Relaxed structures from a DFT study of Rh on Zn's site in MgZn7Se8 (F-43m)

They can include metastable forms and reference structures, such as a clean host or a free molecule. Learned potentials proposed many of the starting structures, and made any amorphous part.

A periodic cell (Mg4RhSe32Zn27, charge +1, atomic moments summing to 1.7 μB), relaxed in r2SCAN with forces of up to 0.16 eV/Å left:
64
Lattice="0 11.4043 0 -11.4043 0 0 0 0 11.4043" pbc="T T T"
Zn -8.537 2.863 0.023
Zn -2.873 8.531 0.008
Se -4.28 1.439 1.422
Se -9.937 1.467 1.45
Se -1.427 4.271 1.414
Se -9.967 7.128 1.417
Se -1.465 9.941 1.426
Se -7.134 9.98 1.411
Se -7.14 4.266 1.48
Se -4.251 7.154 1.477
Zn -8.556 0.007 2.834
Zn -11.4 2.845 2.834
Zn -2.81 5.728 2.836
Zn -11.402 8.573 2.819
Zn -5.682 8.594 2.834
Zn -2.837 11.403 2.82
Zn -5.729 2.838 2.863
Zn -8.576 5.675 2.858
Se -7.165 1.454 4.248
Se -9.953 4.236 4.247
Se -1.43 7.177 4.227
Se -4.229 9.968 4.229
Se -1.414 1.417 4.261
Se -4.211 4.27 4.304
Se -7.141 7.19 4.294
Se -9.986 9.996 4.261
Mg -5.694 0.002 5.7
Zn -8.588 2.818 5.688
Zn -2.799 2.797 5.743
Mg -11.401 5.708 5.701
Rh -5.693 5.712 5.654
Zn -8.608 8.602 5.737
Zn -2.815 8.586 5.65
Zn -0.009 11.398 5.714
Se -9.982 1.417 7.141
Se -7.133 4.272 7.119
Se -4.279 7.119 7.055
Se -1.435 9.97 7.136
Se -4.228 1.441 7.167
Se -1.43 4.228 7.165
Se -9.963 7.176 7.166
Se -7.173 9.967 7.16
Zn -5.689 2.821 8.548
Zn -2.844 5.654 8.537
Zn -5.751 8.556 8.537
Zn -8.567 0.002 8.581
Zn -11.394 2.83 8.583
Zn -8.587 5.714 8.55
Zn -0.022 8.546 8.571
Zn -2.857 11.381 8.572
Se -1.468 1.449 9.945
Se -4.251 4.242 9.928
Se -7.161 7.148 9.928
Se -9.955 9.936 9.943
Se -7.133 1.44 9.98
Se -9.963 4.269 9.984
Se -1.455 7.116 9.967
Se -4.289 9.948 9.966
Mg -11.398 0.005 11.399
Zn -5.718 -0.001 11.389
Zn -2.855 2.849 11.387
Mg -5.693 5.709 11.398
Zn -0.003 5.685 11.39
Zn -8.552 8.55 11.384

A periodic cell (Mg4RhSe32Zn27, charge +3), relaxed in r2SCAN with forces of up to 0.14 eV/Å left:
64
Lattice="0 11.4043 0 -11.4043 0 0 0 0 11.4043" pbc="T T T"
Zn -2.842 2.821 0.013
Zn -8.586 8.57 0.006
Zn -2.857 8.563 0.024
Se -4.283 1.426 1.436
Se -7.168 4.243 1.439
Se -1.441 4.273 1.429
Se -9.985 7.129 1.433
Se -7.139 9.971 1.43
Se -9.951 1.462 1.455
Se -4.254 7.155 1.459
Se -1.461 9.951 1.452
Zn -5.787 2.8 2.801
Zn -0.024 2.825 2.833
Zn -8.613 5.623 2.801
Zn -2.813 5.761 2.807
Zn -5.651 8.595 2.807
Zn -0.025 8.562 2.838
Zn -8.586 11.395 2.832
Zn -2.859 11.38 2.838
Se -7.169 1.437 4.231
Se -9.973 4.238 4.231
Se -1.462 7.158 4.244
Se -4.255 9.943 4.248
Se -1.45 1.423 4.269
Se -4.327 4.287 4.323
Se -7.122 7.083 4.32
Se -9.987 9.969 4.272
Zn -8.601 2.807 5.609
Zn -2.812 8.596 5.641
Mg -5.703 0 5.699
Zn -0.007 0.009 5.723
Rh -5.668 5.744 5.664
Mg -0.004 5.707 5.697
Zn -2.803 2.796 5.784
Zn -8.614 8.604 5.78
Se -7.036 4.372 7.029
Se -9.962 1.453 7.125
Se -4.323 7.084 7.117
Se -1.442 9.971 7.131
Se -4.236 1.436 7.166
Se -1.443 4.242 7.161
Se -9.973 7.172 7.165
Se -7.167 9.961 7.16
Zn -8.581 0.007 8.565
Zn -5.612 2.804 8.599
Zn -0.001 2.827 8.573
Zn -2.803 5.62 8.606
Zn -8.601 5.794 8.597
Zn -5.788 8.602 8.605
Zn -0.025 8.568 8.577
Zn -2.842 11.386 8.582
Se -1.464 1.457 9.945
Se -9.961 4.275 9.949
Se -9.952 9.947 9.939
Se -7.137 1.45 9.951
Se -4.236 4.239 9.965
Se -1.45 7.134 9.98
Se -7.168 7.172 9.963
Se -4.282 9.964 9.977
Zn -5.73 0.006 11.395
Mg -0.001 0.003 11.4
Zn -8.58 2.835 11.396
Mg -5.703 5.705 11.401
Zn -0.004 5.68 11.39

A periodic cell (Mg4RhSe32Zn27, charge -1, atomic moments summing to 1.7 μB), relaxed in r2SCAN with forces of up to 0.16 eV/Å left:
64
Lattice="0 11.4043 0 -11.4043 0 0 0 0 11.4043" pbc="T T T"
Zn -8.546 2.857 0.013
Zn -0.018 5.701 0.011
Zn -5.703 11.385 0.011
Se -4.27 1.429 1.41
Se -1.415 4.26 1.413
Se -9.974 7.134 1.41
Se -4.226 7.181 1.439
Se -7.144 9.988 1.413
Se -1.452 9.952 1.447
Se -9.942 1.462 1.462
Se -7.15 4.254 1.454
Zn -2.846 0.011 2.843
Zn -2.847 5.687 2.831
Zn -11.393 8.558 2.843
Zn -5.72 8.557 2.837
Zn -8.537 0.017 2.861
Zn -11.387 2.867 2.863
Zn -5.663 2.884 2.863
Zn -8.52 5.74 2.864
Se -7.149 1.482 4.241
Se -9.921 4.254 4.243
Se -4.25 4.315 4.246
Se -7.09 7.15 4.249
Se -1.452 7.172 4.222
Se -4.231 9.952 4.224
Se -1.414 1.432 4.268
Se -9.972 9.989 4.267
Mg -5.691 0.007 5.689
Zn -8.584 2.818 5.732
Zn -2.867 2.888 5.662
Mg -11.397 5.713 5.689
Zn -8.517 8.536 5.662
Zn -2.86 8.543 5.712
Zn -0.021 11.382 5.7
Rh -5.804 5.596 5.787
Se -10.014 1.388 7.137
Se -4.242 1.482 7.148
Se -1.457 4.256 7.147
Se -4.264 7.138 7.089
Se -9.923 7.163 7.147
Se -7.147 9.946 7.146
Se -1.426 9.978 7.132
Se -7.261 4.144 7.268
Zn -2.864 0.013 8.53
Zn -0.018 2.855 8.54
Zn -2.87 5.737 8.518
Zn -11.392 8.541 8.53
Zn -5.667 8.532 8.517
Zn -8.546 11.383 8.539
Zn -5.728 2.816 8.59
Zn -8.591 5.677 8.588
Se -1.464 1.458 9.937
Se -4.241 4.252 9.926
Se -7.152 7.162 9.924
Se -9.945 9.939 9.937
Se -7.143 1.389 10.009
Se -10.015 4.26 10.009
Se -1.414 7.133 9.966
Se -4.272 9.991 9.964
Mg -11.397 0.006 11.395
Zn -2.86 2.862 11.386
Mg -5.692 5.712 11.396
Zn -8.541 8.543 11.385
Zn -2.844 8.562 11.378

A periodic cell (Mg4RhSe32Zn27, charge -3), relaxed in r2SCAN with forces of up to 0.11 eV/Å left:
64
Lattice="0 11.4043 0 -11.4043 0 0 0 0 11.4043" pbc="T T T"
Zn -8.555 8.52 0.004
Zn -2.87 8.534 0.02
Se -4.292 1.405 1.408
Se -9.937 1.47 1.444
Se -1.419 4.251 1.411
Se -9.994 7.099 1.419
Se -7.153 9.994 1.41
Se -7.153 4.254 1.47
Se -4.253 7.152 1.484
Se -1.457 9.943 1.457
Zn -8.565 -0.001 2.86
Zn -0.003 2.845 2.857
Zn -5.672 2.895 2.908
Zn -2.872 5.646 2.885
Zn -8.485 5.726 2.941
Zn -5.749 8.546 2.881
Zn -0.011 8.522 2.857
Zn -2.879 11.387 2.856
Se -7.166 1.452 4.239
Se -9.951 4.236 4.244
Se -1.404 1.383 4.259
Se -4.215 4.224 4.257
Se -7.175 7.217 4.26
Se -1.478 7.164 4.253
Se -4.237 9.93 4.258
Se -10.028 10.006 4.264
Rh -5.877 5.54 5.441
Mg -5.695 0.003 5.705
Zn -8.51 2.89 5.745
Zn -2.827 2.861 5.657
Mg -11.402 5.712 5.703
Zn -8.55 8.583 5.663
Zn -0.021 11.394 5.738
Zn -2.933 8.469 5.81
Se -4.43 6.977 6.965
Se -9.983 1.421 7.132
Se -7.117 4.29 7.088
Se -4.234 1.479 7.158
Se -1.46 4.26 7.168
Se -9.928 7.172 7.161
Se -7.149 9.948 7.173
Se -1.434 9.971 7.151
Zn -11.401 2.876 8.543
Zn -5.778 2.892 8.514
Zn -8.513 5.628 8.516
Zn -2.933 5.807 8.462
Zn -5.6 8.472 8.463
Zn -8.534 0.005 8.552
Zn -0.011 8.526 8.561
Zn -2.878 11.399 8.556
Se -1.46 1.463 9.937
Se -4.239 4.252 9.918
Se -7.156 7.169 9.922
Se -9.943 9.94 9.942
Se -7.13 1.423 9.991
Se -9.985 4.275 9.99
Se -1.438 7.126 9.994
Se -4.276 9.967 9.99
Mg 0 0.002 11.398
Zn -8.525 2.881 11.402
Zn -2.881 2.856 11.395
Mg -5.701 5.705 11.39
Zn -0.019 5.676 11.399
Zn -5.726 11.385 11.392

A periodic cell (Mg4RhSe32Zn27, charge -2, atomic moments summing to 0.9 μB), relaxed in r2SCAN with forces of up to 0.15 eV/Å left:
64
Lattice="0 11.4043 0 -11.4043 0 0 0 0 11.4043" pbc="T T T"
Zn -8.527 2.877 0.019
Zn -2.879 8.526 0.005
Se -4.27 1.408 1.397
Se -1.409 4.256 1.41
Se -9.997 7.132 1.397
Se -1.463 9.94 1.434
Se -7.149 9.995 1.411
Se -9.935 1.469 1.451
Se -7.142 4.262 1.486
Se -4.249 7.155 1.485
Zn -0.016 8.543 2.845
Zn -2.86 11.389 2.844
Zn -8.539 0.026 2.862
Zn -11.379 2.866 2.862
Zn -5.627 2.882 2.883
Zn -2.852 5.66 2.874
Zn -8.521 5.778 2.885
Zn -5.745 8.551 2.875
Se -7.149 1.488 4.246
Se -9.917 4.255 4.246
Se -1.46 7.166 4.246
Se -4.238 9.946 4.244
Se -1.388 1.39 4.252
Se -4.182 4.239 4.272
Se -7.157 7.215 4.277
Se -10.01 10.012 4.252
Rh -5.777 5.615 5.576
Mg -5.695 0.011 5.701
Zn -2.82 2.832 5.666
Mg -11.393 5.71 5.701
Zn -2.899 8.507 5.747
Zn -8.566 8.582 5.665
Zn -0.011 11.388 5.728
Zn -8.524 2.88 5.772
Se -9.988 1.416 7.14
Se -4.339 7.066 7.051
Se -1.436 9.969 7.14
Se -4.232 1.468 7.162
Se -1.443 4.24 7.16
Se -7.128 4.276 7.156
Se -9.936 7.173 7.162
Se -7.165 9.964 7.163
Zn -5.752 2.869 8.53
Zn -8.535 5.654 8.53
Zn -2.897 5.739 8.487
Zn -5.665 8.508 8.486
Zn -8.537 0.017 8.566
Zn -11.389 2.871 8.563
Zn -0.016 8.527 8.553
Zn -2.877 11.389 8.554
Se -1.459 1.455 9.931
Se -4.243 4.25 9.928
Se -7.154 7.163 9.929
Se -9.952 9.945 9.932
Se -7.125 1.428 10.003
Se -9.975 4.279 10.001
Se -1.444 7.118 9.977
Se -4.286 9.96 9.977
Mg -11.4 0.006 11.398
Zn -2.86 2.859 11.384
Mg -5.696 5.709 11.4
Zn -0.02 5.68 11.395
Zn -8.547 8.545 11.386
Zn -5.723 11.383 11.396

A periodic cell (Mg4RhSe32Zn27, atomic moments summing to 2.5 μB), relaxed in r2SCAN with forces of up to 0.18 eV/Å left:
64
Lattice="0 11.4043 0 -11.4043 0 0 0 0 11.4043" pbc="T T T"
Zn -8.554 2.85 0.002
Zn -2.852 8.551 0.007
Se -4.271 1.418 1.415
Se -7.158 4.246 1.45
Se -1.418 4.266 1.411
Se -9.985 7.133 1.415
Se -7.138 9.986 1.411
Se -1.454 9.95 1.448
Se -9.941 1.462 1.458
Se -4.241 7.163 1.46
Zn -5.713 2.833 2.833
Zn 0 2.845 2.849
Zn -8.571 5.691 2.832
Zn -2.839 5.695 2.834
Zn -5.709 8.565 2.834
Zn -0.012 8.553 2.844
Zn -8.558 11.403 2.848
Zn -2.851 11.392 2.844
Se -7.164 1.457 4.237
Se -9.948 4.24 4.237
Se -4.241 4.235 4.238
Se -7.169 7.163 4.237
Se -1.461 7.161 4.236
Se -4.242 9.943 4.237
Se -1.421 1.416 4.267
Se -9.987 9.983 4.267
Mg -5.697 0.005 5.697
Zn 0.001 0 5.705
Zn -8.564 2.84 5.698
Zn -2.837 2.833 5.709
Mg -11.399 5.708 5.697
Rh -5.689 5.716 5.688
Zn -8.571 8.566 5.709
Zn -2.837 8.566 5.7
Se -9.979 1.425 7.131
Se -7.151 4.253 7.142
Se -1.417 9.986 7.133
Se -4.24 1.459 7.164
Se -1.452 4.245 7.154
Se -9.945 7.164 7.164
Se -4.237 7.166 7.166
Se -7.159 9.951 7.154
Zn -0.005 2.848 8.55
Zn -8.555 11.399 8.55
Zn -5.711 2.839 8.554
Zn -8.565 5.691 8.554
Zn -2.838 5.688 8.563
Zn -5.715 8.565 8.563
Zn 0 8.55 8.556
Zn -2.854 11.403 8.556
Se -1.458 1.459 9.939
Se -4.246 4.238 9.939
Se -7.165 7.158 9.938
Se -9.944 9.947 9.94
Se -7.136 1.424 9.976
Se -9.98 4.268 9.976
Se -1.422 7.131 9.982
Se -4.273 9.981 9.983
Mg -11.398 0.007 11.399
Zn -5.71 0 11.398
Zn -2.855 2.846 11.394
Mg -5.697 5.707 11.398
Zn 0.001 5.694 11.398
Zn -8.557 8.548 11.393

A periodic cell (Mg4RhSe32Zn27, charge +2, atomic moments summing to 0.8 μB), relaxed in r2SCAN with forces of up to 0.15 eV/Å left:
64
Lattice="0 11.4043 0 -11.4043 0 0 0 0 11.4043" pbc="T T T"
Zn -8.574 2.829 0.006
Se -4.276 1.434 1.422
Se -7.159 4.245 1.443
Se -1.437 4.27 1.429
Se -9.969 7.128 1.422
Se -4.231 7.173 1.437
Se -7.134 9.967 1.429
Se -1.45 9.954 1.44
Se -9.949 1.455 1.467
Zn -8.558 0 2.842
Zn -2.833 0.002 2.822
Zn -5.756 2.819 2.818
Zn 0 2.845 2.842
Zn -8.585 5.648 2.818
Zn -2.812 5.76 2.811
Zn -11.401 8.571 2.822
Zn -5.645 8.591 2.811
Se -7.163 1.458 4.243
Se -9.946 4.241 4.243
Se -1.438 7.175 4.226
Se -4.229 9.966 4.226
Se -1.432 1.435 4.269
Se -4.293 4.341 4.288
Se -7.063 7.111 4.288
Se -9.968 9.972 4.269
Zn -2.811 8.593 5.639
Mg -5.694 0.001 5.691
Zn -8.595 2.809 5.674
Mg -11.403 5.71 5.691
Rh -5.702 5.702 5.701
Zn -0.008 11.396 5.719
Zn -2.823 2.819 5.755
Zn -8.585 8.581 5.754
Se -9.982 1.42 7.137
Se -7.124 4.28 7.125
Se -4.289 7.114 7.061
Se -1.435 9.969 7.13
Se -4.246 1.457 7.16
Se -1.445 4.244 7.156
Se -9.947 7.157 7.16
Se -7.159 9.957 7.156
Zn -5.674 2.807 8.594
Zn -0.008 2.825 8.571
Zn -2.818 5.649 8.58
Zn -8.597 5.73 8.595
Zn -5.754 8.584 8.58
Zn -0.001 8.557 8.554
Zn -8.578 11.393 8.57
Zn -2.847 11.402 8.554
Se -1.47 1.452 9.944
Se -4.245 4.245 9.941
Se -7.159 7.158 9.941
Se -9.952 9.934 9.945
Se -7.145 1.423 9.975
Se -9.981 4.259 9.976
Se -1.429 7.131 9.964
Se -4.273 9.974 9.965
Mg -11.397 0.007 11.395
Zn -2.849 2.844 11.395
Mg -5.694 5.71 11.399
Zn -0.006 5.675 11.399
Zn -8.559 8.554 11.395
Zn -2.836 8.568 11.395
Zn -5.729 11.397 11.399

A periodic cell (Mg4RhSe32Zn27, charge +1, atomic moments summing to 1.7 μB), relaxed in r2SCAN with forces of up to 0.15 eV/Å left:
64
Lattice="0 11.4043 0 -11.4043 0 0 0 0 11.4043" pbc="T T T"
Mg -0.016 0.037 0.023
Zn -8.581 8.541 0.001
Zn -2.836 8.583 0.004
Se -4.288 1.417 1.409
Se -7.116 4.261 1.441
Se -1.46 4.291 1.38
Se -9.986 7.112 1.427
Se -7.151 9.975 1.425
Se -9.89 1.531 1.504
Se -4.239 7.19 1.454
Se -1.441 9.961 1.472
Zn -5.68 2.856 2.84
Rh 0 2.886 2.831
Zn -8.508 5.719 2.807
Zn -11.397 8.55 2.849
Zn -2.885 11.387 2.83
Zn -2.894 5.721 2.873
Zn -5.719 8.555 2.87
Zn -8.514 11.386 2.909
Se -7.111 1.452 4.249
Se -9.874 4.178 4.212
Se -1.443 7.145 4.223
Se -4.227 9.926 4.25
Se -1.441 1.434 4.279
Se -4.284 4.282 4.284
Se -7.147 7.131 4.289
Se -9.987 9.988 4.277
Zn -8.503 2.778 5.747
Zn -2.887 2.868 5.737
Zn -5.708 5.715 5.709
Mg -0.009 5.674 5.678
Zn -2.834 8.523 5.7
Zn -8.575 8.563 5.716
Mg -5.674 11.38 5.718
Zn 0 11.402 5.721
Se -9.975 1.414 7.141
Se -7.138 4.285 7.127
Se -4.282 7.138 7.124
Se -9.964 7.153 7.142
Se -1.431 9.976 7.117
Se -4.236 1.444 7.182
Se -1.449 4.238 7.156
Se -7.171 9.946 7.159
Zn -8.568 5.726 8.548
Zn -2.845 5.715 8.528
Zn -5.717 8.557 8.549
Zn -0.012 8.561 8.549
Zn -11.402 2.849 8.552
Zn -5.722 2.832 8.55
Zn -8.565 11.375 8.566
Zn -2.845 11.378 8.569
Se -1.458 1.467 9.941
Se -4.249 4.254 9.911
Se -7.177 7.177 9.939
Se -7.144 1.413 9.984
Se -9.98 4.288 9.966
Se -1.438 7.145 9.967
Se -9.966 9.957 9.97
Se -4.284 9.973 9.98
Zn -2.906 2.824 11.36
Zn -8.507 2.915 11.367
Mg -5.683 5.735 11.376
Zn 0 5.728 11.366
Zn -5.719 11.382 11.402

A periodic cell (Mg4RhSe32Zn27, charge +1, atomic moments summing to 3.3 μB), relaxed in r2SCAN with forces of up to 0.20 eV/Å left:
64
Lattice="0 11.4043 0 -11.4043 0 0 0 0 11.4043" pbc="T T T"
Zn -2.859 8.568 0.001
Se -4.282 1.424 1.419
Se -1.479 4.305 1.397
Se -9.977 7.139 1.419
Se -7.126 9.973 1.411
Se -9.88 1.463 1.453
Se -7.152 4.248 1.455
Se -4.251 7.178 1.451
Se -1.449 9.947 1.451
Rh -0.008 2.862 2.842
Zn -8.516 5.746 2.825
Zn -0.01 8.548 2.846
Zn -2.875 11.366 2.824
Zn -5.702 2.847 2.852
Zn -2.889 5.736 2.868
Zn -5.704 8.56 2.855
Zn -8.523 11.362 2.877
Se -7.159 1.462 4.241
Se -9.879 4.25 4.242
Se -1.455 7.158 4.236
Se -1.454 1.423 4.28
Se -4.282 4.281 4.276
Se -7.122 7.145 4.286
Se -4.234 9.938 4.251
Se -9.986 9.97 4.275
Zn -8.522 2.825 5.745
Zn -2.875 2.878 5.741
Zn -5.699 5.716 5.716
Mg -0.005 5.706 5.699
Zn -2.849 8.53 5.706
Zn -8.559 8.554 5.724
Zn -11.383 11.364 5.741
Mg -5.694 11.4 5.705
Se -9.985 1.427 7.136
Se -7.124 4.291 7.132
Se -4.277 7.137 7.131
Se -1.432 9.97 7.133
Se -4.235 1.452 7.168
Se -1.452 4.253 7.161
Se -9.952 7.161 7.157
Se -7.164 9.953 7.155
Zn -5.706 2.846 8.547
Zn -2.861 5.703 8.543
Zn -5.713 8.561 8.545
Zn -0.012 2.854 8.558
Zn -8.556 5.72 8.555
Zn 0.001 8.534 8.571
Zn -8.56 11.381 8.555
Zn -2.852 11.395 8.571
Se -1.457 1.464 9.945
Se -4.253 4.249 9.93
Se -7.164 7.173 9.933
Se -9.953 9.949 9.947
Se -7.125 1.416 9.963
Se -9.978 4.284 9.965
Se -1.447 7.129 9.979
Se -4.279 9.974 9.969
Mg -0.005 0.005 11.4
Zn -2.888 2.833 11.37
Zn -8.518 2.879 11.36
Zn -11.385 5.728 11.377
Mg -5.704 5.718 11.389
Zn -8.558 8.549 11.388
Zn -5.703 11.388 11.389

A periodic cell (Mg4RhSe32Zn27, charge +3), relaxed in r2SCAN with forces of up to 0.13 eV/Å left:
64
Lattice="0 11.4043 0 -11.4043 0 0 0 0 11.4043" pbc="T T T"
Mg -5.702 5.699 0.003
Se -4.296 1.42 1.422
Se -9.986 7.121 1.437
Se -7.138 9.972 1.43
Se -9.956 1.484 1.542
Se -7.15 4.226 1.477
Se -1.428 4.234 1.465
Se -4.23 7.156 1.46
Se -1.444 9.922 1.458
Rh -11.392 2.892 2.817
Zn -8.505 5.744 2.788
Zn -2.893 11.349 2.752
Zn -5.698 2.832 2.869
Zn -2.908 5.749 2.937
Zn -0.012 8.53 2.86
Zn -5.685 8.552 2.878
Zn -8.502 11.322 2.956
Se -1.339 1.516 4.182
Se -9.948 4.165 4.224
Se -4.203 9.956 4.249
Se -7.152 1.449 4.254
Se -4.297 4.279 4.281
Se -7.133 7.114 4.283
Se -1.459 7.161 4.25
Se -9.983 9.944 4.285
Zn -5.708 5.715 5.737
Mg -0.039 5.723 5.733
Zn -8.535 8.537 5.736
Zn -2.849 8.543 5.73
Zn -11.317 11.356 5.75
Mg -5.678 11.387 5.718
Zn -8.5 2.747 5.788
Zn -2.894 2.946 5.754
Se -7.136 4.274 7.136
Se -4.273 7.129 7.14
Se -1.417 9.993 7.113
Se -9.983 1.417 7.162
Se -4.204 1.452 7.151
Se -1.444 4.241 7.18
Se -9.932 7.146 7.166
Se -7.149 9.938 7.169
Zn -5.684 2.824 8.555
Zn -0.013 2.841 8.575
Zn -8.549 5.709 8.579
Zn -2.85 5.709 8.557
Zn -5.707 8.536 8.572
Zn -11.396 8.554 8.553
Zn -8.536 11.37 8.57
Zn -2.85 11.375 8.564
Se -1.459 1.452 9.944
Se -4.229 4.243 9.949
Se -7.135 1.42 9.994
Se -9.986 4.266 9.983
Se -1.421 7.12 9.984
Se -7.159 7.153 9.955
Se -9.933 9.942 9.962
Se -4.273 9.967 9.981
Zn -2.91 2.764 11.355
Zn -8.506 2.916 11.363
Zn -11.348 5.743 11.362
Zn -8.55 8.527 11.399
Zn -2.85 8.542 11.395
Zn -5.711 11.37 11.392
Mg -0.04 11.375 11.384

A periodic cell (Mg4RhSe32Zn27, charge -1, atomic moments summing to 1.7 μB), relaxed in r2SCAN with forces of up to 0.16 eV/Å left:
64
Lattice="0 11.4043 0 -11.4043 0 0 0 0 11.4043" pbc="T T T"
Mg -11.375 0.044 0.023
Zn -5.683 0.016 0.012
Zn -2.821 2.893 0.013
Zn -8.566 8.576 0
Zn -2.833 8.577 0.009
Se -4.251 1.436 1.425
Se -9.91 1.506 1.432
Se -7.128 4.266 1.439
Se -1.39 4.306 1.393
Se -9.96 7.132 1.416
Se -7.116 9.986 1.417
Se -4.235 7.178 1.451
Se -1.444 9.966 1.463
Zn -8.564 0.04 2.811
Zn -5.689 2.863 2.84
Zn -2.819 5.687 2.809
Zn -5.728 8.53 2.849
Zn -11.384 8.56 2.844
Rh -0.125 2.746 2.936
Zn -8.54 5.686 2.865
Zn -2.883 11.371 2.881
Se -7.144 1.467 4.235
Se -9.926 4.253 4.2
Se -1.446 7.165 4.227
Se -4.251 4.28 4.267
Se -7.126 7.131 4.288
Se -4.277 9.901 4.252
Se -9.974 10.006 4.265
Se -1.564 1.29 4.42
Mg -5.702 0.003 5.698
Zn -2.886 2.827 5.743
Zn -8.567 2.887 5.662
Mg -11.378 5.678 5.659
Zn -5.686 5.693 5.684
Zn -2.843 8.534 5.695
Zn -8.568 8.568 5.683
Zn -0.025 11.37 5.74
Se -9.974 1.438 7.106
Se -1.447 4.243 7.147
Se -7.119 4.286 7.116
Se -4.277 7.127 7.127
Se -9.951 7.171 7.142
Se -4.277 1.449 7.205
Se -1.441 9.944 7.161
Se -7.17 9.95 7.154
Zn -8.567 0.014 8.54
Zn -11.386 2.861 8.55
Zn -8.566 5.704 8.527
Zn -2.836 5.697 8.537
Zn -5.712 8.557 8.548
Zn -2.843 0.006 8.571
Zn -5.729 2.854 8.569
Zn 0 8.538 8.565
Se -1.447 1.474 9.941
Se -4.239 4.251 9.929
Se -7.177 7.172 9.934
Se -9.952 9.96 9.936
Se -7.117 1.409 9.969
Se -9.96 4.291 9.973
Se -1.441 7.144 9.966
Se -4.276 9.979 9.978
Zn -8.523 2.843 11.402
Mg -5.686 5.724 11.385
Zn -0.017 5.719 11.391

A periodic cell (Mg4RhSe32Zn27, charge -3), relaxed in r2SCAN with forces of up to 0.16 eV/Å left:
64
Lattice="0 11.4043 0 -11.4043 0 0 0 0 11.4043" pbc="T T T"
Mg -11.33 0.04 0.047
Zn -8.592 8.52 0.001
Zn -8.642 2.734 0.064
Zn -2.757 2.874 0.105
Zn -0.092 5.6 0.13
Se -4.323 1.409 1.375
Se -7.168 4.224 1.416
Se -9.992 7.113 1.449
Se -4.257 7.15 1.443
Se -7.099 9.922 1.383
Se -1.463 9.923 1.417
Se -10.012 1.498 1.583
Se -1.358 4.158 1.622
Zn -8.534 11.398 2.743
Zn -5.726 2.843 2.84
Zn -2.817 5.67 2.811
Zn -2.98 11.302 2.785
Zn -8.523 5.688 2.864
Zn -5.737 8.496 2.869
Zn -11.403 8.592 2.885
Rh -0.077 2.704 3.452
Se -7.125 1.428 4.249
Se -1.462 7.163 4.243
Se -1.796 1.196 4.343
Se -9.78 4.266 4.277
Se -4.327 4.323 4.258
Se -7.146 7.138 4.317
Se -4.297 9.836 4.261
Se -9.94 10.027 4.26
Zn -10.796 0.929 4.943
Zn -2.83 2.883 5.603
Mg -0.021 5.548 5.586
Zn -8.444 2.928 5.741
Zn -5.699 5.731 5.728
Zn -8.618 8.558 5.728
Mg -5.655 11.399 5.711
Zn -2.776 8.593 5.772
Se -10.012 7.108 7.144
Se -4.242 7.121 7.147
Se -1.353 10.025 7.091
Se -9.87 1.492 7.183
Se -4.244 1.479 7.19
Se -1.474 4.219 7.181
Se -7.049 4.314 7.217
Se -7.158 9.927 7.165
Zn -0.098 8.545 8.514
Zn -2.798 11.361 8.495
Zn -11.398 2.83 8.575
Zn -5.675 2.805 8.62
Zn -8.617 5.677 8.567
Zn -2.844 5.667 8.584
Zn -5.696 8.524 8.552
Zn -8.567 11.371 8.568
Se -7.179 7.143 9.937
Se -9.973 9.901 9.937
Se -4.265 9.963 9.95
Se -7.143 1.391 9.985
Se -1.453 1.437 9.967
Se -4.209 4.213 9.998
Se -10.007 4.27 10.029
Se -1.421 7.074 10.008
Mg -5.705 5.68 11.392
Zn -2.846 8.524 11.377
Zn -5.708 11.376 11.365

A periodic cell (Mg4RhSe32Zn27, charge -2, atomic moments summing to 0.9 μB), relaxed in r2SCAN with forces of up to 0.13 eV/Å left:
64
Lattice="0 11.4043 0 -11.4043 0 0 0 0 11.4043" pbc="T T T"
Zn -8.594 8.531 0.008
Mg -11.378 0.046 0.054
Zn -8.594 2.821 0.056
Zn -2.781 2.881 0.059
Zn -0.073 5.617 0.09
Se -4.318 1.422 1.373
Se -7.15 4.258 1.442
Se -10.001 7.117 1.442
Se -7.079 9.915 1.386
Se -9.917 1.456 1.531
Se -4.238 7.138 1.464
Se -1.486 9.948 1.451
Se -1.364 4.168 1.553
Zn -5.71 2.849 2.846
Zn -2.803 5.655 2.821
Zn -2.992 11.342 2.818
Zn -8.486 11.366 2.778
Zn -8.561 5.682 2.876
Zn -5.729 8.482 2.877
Zn -0.009 8.585 2.873
Rh -0.009 2.53 3.273
Se -1.448 7.155 4.247
Se -9.923 9.993 4.246
Se -7.12 1.44 4.253
Se -9.848 4.211 4.257
Se -4.318 4.316 4.277
Se -7.158 7.122 4.312
Se -4.292 9.844 4.265
Se -1.814 1.223 4.427
Zn -10.829 0.814 4.935
Mg -11.36 5.648 5.645
Zn -8.449 2.928 5.743
Zn -2.964 2.854 5.729
Zn -5.697 5.737 5.728
Zn -8.59 8.56 5.731
Mg -5.67 11.388 5.711
Zn -2.77 8.59 5.772
Se -9.895 1.477 7.134
Se -1.466 4.23 7.128
Se -4.248 7.135 7.143
Se -1.341 10.026 7.083
Se -4.285 1.435 7.246
Se -7.06 4.319 7.206
Se -9.975 7.149 7.178
Se -7.158 9.93 7.176
Zn -0.006 2.832 8.528
Zn -0.097 8.57 8.533
Zn -2.782 11.326 8.515
Zn -5.71 2.82 8.634
Zn -8.59 5.695 8.579
Zn -2.832 5.678 8.551
Zn -5.698 8.528 8.568
Zn -8.584 11.372 8.555
Se -1.452 1.451 9.946
Se -7.172 1.402 9.994
Se -4.213 4.231 9.965
Se -10.004 4.265 9.995
Se -1.426 7.087 10.002
Se -7.174 7.155 9.954
Se -9.978 9.929 9.958
Se -4.265 9.961 9.969
Mg -5.687 5.697 11.391
Zn -2.854 8.524 11.397
Zn -5.714 11.385 11.366
